When the (100) surface of LaScTe in P4/nmm (6.7 Å film) is calculated with r2SCAN meta-GGA, the specific surface energy is 0.88 J/m2.